Simulation summary

r²SCAN gives a Zn atom (bonded to 4 O; 3.96 Å from the defect) at an O vacancy holding two H (charge 0; as two H on metals; the missing O was bonded to 2 Ga and 1 Zn; nearest metals Ga at 1.7 Å, Ga at 1.9 Å, Zn at 3.4 Å, In at 3.9 Å and Ga at 4.1 Å) in low-density amorphous InGaZnO4 (5.24 g/cm³) (remark: not checked against measurements; a learned potential made the glass; with the core hole its sign may differ) a Zn 1s XPS binding energy shift (initial-state approximation) referenced to the mean of all Zn sites in the defect-free film of -0.06 eV and a defect-induced initial-state shift in the Zn 1s binding energy of the same atom of 0.05 eV.